{"compound": "PtAgBi2 (10-10)", "space_group": "P-3m1", "system": "film thickness 7.7 Å", "method": "HSE12", "remark": "doubtful", "WF [eV]": 4.27}
{"compound": "Ti2VSi2Ge (100)", "space_group": "Cmmm", "system": "film thickness 10.6 Å", "method": "PET-OMat-S (machine-learned potential)", "surface energy γ [J m⁻²]": 1.43}
{"compound": "Cs4Pd2TeSe3", "space_group": "Pm", "method": "HSE06", "E_form [eV atom⁻¹]": -1.01}
{"compound": "Li2InAlSe4", "space_group": "I-42m", "system": "neutral Al_Li defect, 40-atom supercell, elemental reference states", "method": "r2SCAN+D3(BJ)", "remark": "doubtful: it includes the strain energy of another functional's geometry", "formation energy E_f [eV]": 3.16}
{"compound": "NbNi2Al", "space_group": "P4/mmm", "system": "(110) surface, 9.8 Å film", "method": "r2SCAN+rVV10", "surface energy γ [J m⁻²]": 2.41}
{"compound": "Hf2Si", "space_group": "I4/mcm", "system": "Cd substituting for Si, 12.5% Cd", "method": "r2SCAN", "cell length a [Å]": 6.604, "cell parameter along the c axis [Å]": 5.212, "average bond length at the dopant site (10 nearest neighbors) [Å]": 2.836, "atomic volume change ΔΩ/Ω_0 [%]": 2.241}
{"compound": "TiPt4S3Se7", "space_group": "Cm", "system": "Sb_Se defect (site 5 of 7), 7.14% Sb-doped", "method": "rev-vdW-DF2", "density of states within about 0.4 eV of the Fermi energy [states/eV per atom]": 0.221}
{"compound": "YCuSe2 (11-20)", "space_group": "P3m1", "system": "film thickness 4.0 Å", "method": "HSE06", "mean nearest-neighbour (NN) spacing [Å]": 2.471, "extent of the slab's atomic coordinates along the surface normal [Å]": 2.717, "minimum atomic pair distance r_min [Å]": 2.394}
{"compound": "orthorhombic lanthanum titanium trioxide", "method": "PBEsol+DMFT", "maximum long-time d-shell magnetic moment in the paramagnetic phase [μB]": 0.432, "largest instantaneous d-shell magnetic moment [μB]": 1.349}
{"compound": "Y8C4Bi", "space_group": "C2/m", "system": "(110) surface, 10.4 Å film", "method": "PBEsol", "surface energy γ [J m⁻²]": 1.32}
{"compound": "Np2Ni2In", "space_group": "P4/mbm", "method": "vdW-DF2", "remark": "not the ground state", "net spin moment [μB per atom]": 1.41}
{"compound": "La2YSb2", "space_group": "P4/mbm", "system": "neutral C_i defect, 30-atom simulation cell", "method": "r2SCAN", "density of states within about 0.4 eV of the Fermi energy [states/eV per atom]": 0.694}
{"compound": "LiAgMoO4", "space_group": "I-4", "method": "r2SCAN", "computed smallest direct gap [eV]": 3.449}
{"compound": "La10Sn4O3", "space_group": "I4/mmm", "method": "r2SCAN+SOC", "density of states within about 0.4 eV of the Fermi energy [states/eV per atom]": 0.843}
{"compound": "ZrNiCuAl (110)", "space_group": "F-43m", "system": "film thickness 4.3 Å", "method": "r2SCAN", "mean nearest-neighbour (NN) spacing [Å]": 2.445, "extent of the slab's atomic coordinates along the surface normal [Å]": 2.456, "minimum atomic pair distance r_min [Å]": 2.415}
{"compound": "Ga5Al2As3Sb4", "space_group": "Imm2", "system": "Si_Ga defect (next to 3 As and 1 Sb), 1-in-10 replacement", "method": "HSE06", "computed widest DOS gap near the Fermi level E_F [eV]": 0.294, "computed E_gap (HOMO-LUMO) [eV]": 0.000}
{"compound": "GaSe", "system": "sheet", "method": "HSE06", "computed widest DOS gap near the Fermi level E_F [eV]": 2.747, "computed E_gap (HOMO-LUMO) [eV]": 2.747}
{"compound": "Ca2GeS4", "space_group": "Fddd", "method": "AM05", "remark": "doubtful: it includes the strain energy of another functional's geometry", "E_form [eV atom⁻¹]": -1.31}
{"compound": "Ti3In (110)", "space_group": "Fm-3m", "system": "film thickness 6.9 Å", "method": "r2SCAN", "remark": "doubtful: the cell's symmetry or starting geometry may have kept it from a lower structure", "net spin moment [μB per atom]": 0.91}
{"compound": "La8SiBi5", "space_group": "I-4", "system": "neutral Si-on-Bi antisite (site 2 of 2), 28-atom cell", "method": "HSE06", "density of states within about 0.4 eV of the Fermi energy [states/eV per atom]": 0.767}
{"compound": "K2NaInBr4", "space_group": "P2/m", "system": "neutral K vacancy (site 2 of 2), 32-atom cell", "method": "r2SCAN+D3(BJ)", "net μ_spin per cell [μB]": 1, "highest spin magnetic moment among all atomic sites [μB]": 0.096}
{"compound": "Ca2CrSbO6", "space_group": "P21/c", "method": "r2SCAN", "volume [Å3/atom]": 11.5}
{"compound": "CoNiCu2", "space_group": "P3m1", "system": "Ga substituting for Ni (next to 3 Co, 3 Cu and 6 Ni), 12.5% Ga", "method": "PBEsol", "density of states within about 0.4 eV of the Fermi energy [states/eV per atom]": 0.747, "near-E_F spin polarization [%]": -23.62, "net μ_spin per cell [μB]": 13.07, "highest spin magnetic moment among all atomic sites [μB]": 1.652}
{"compound": "GeSi13", "space_group": "P1", "system": "neutral Ge_Si defect (site 4 of 7), Ge-rich environment, 42 atoms per supercell", "method": "PBEsol", "formation energy E_f [eV]": 0.04}
{"compound": "PdAgSn2", "system": "(11-20)-oriented film, t ≈ 10 Å, outermost Sn atoms replaced with Bi", "method": "LDA", "WF [eV]": 4.59}
{"compound": "KRb5Au2Br4", "space_group": "C2/m", "method": "HSE06", "isotropic shear modulus μ (Hill approximation) [GPa]": 6.12, "VRH-averaged elastic modulus E [GPa]": 15.57, "ΔE_mix vs. Immm Rb3AuBr2 and Immm K3AuBr2 [meV/atom]": 1.786, "ν (Hill average)": 0.273, "longitudinal wave speed c_L in a polycrystal [km/s]": 2.258, "v_t (polycrystal) [km/s]": 1.262}
{"compound": "FeCo6NiPd", "space_group": "Cm", "method": "EAM (force field)", "isotropic shear modulus μ (Hill approximation) [GPa]": 54.26, "VRH-averaged elastic modulus E [GPa]": 146.7, "highest zone-center phonon frequency of the computed cell [cm^-1]": 289.7, "ΔE_mix vs. C2/m FeCo6Pd2 and C2/m FeCo6Ni2 [meV/atom]": 3.902, "ν (Hill average)": 0.352, "longitudinal wave speed c_L in a polycrystal [km/s]": 5.115}
{"compound": "ScZrRuGa (110)", "space_group": "P4mm", "system": "film thickness 11.5 Å", "method": "vdW-DF-cx", "remark": "doubtful: it includes the strain energy of another functional's geometry", "surface energy γ [J m⁻²]": 1.96}
{"compound": "HfZrRuSi2", "space_group": "C2/m", "method": "LDA", "density of states within about 0.4 eV of the Fermi energy [states/eV per atom]": 0.513}
{"compound": "orthorhombic sodium tetrafluoroborate (100)", "system": "film thickness 3.4 Å", "method": "MACE-MPA-0 (machine-learned potential)", "surface energy γ [J m⁻²]": 0.22}
{"compound": "TaMoS3Se", "space_group": "Pmc21", "method": "r2SCAN+D3(BJ)", "E_form [eV atom⁻¹]": -1.09}
{"compound": "CaRu2BSnSi", "space_group": "P4mm", "method": "PBEsol+DMFT", "maximum long-time d-shell magnetic moment in the paramagnetic phase [μB]": 0.000, "largest instantaneous d-shell magnetic moment [μB]": 1.414, "effective mass enhancement": 1.049}